DFT results

With HSE06, on r2SCAN+rVV10's cells, we obtain for Ba₃SbF₄ in P4/mmm, tetragonal a volume deformation potential a_V of the HSE06 gap of -3.64 eV and a pressure coefficient of the HSE06 band gap of 72.6 meV per GPa.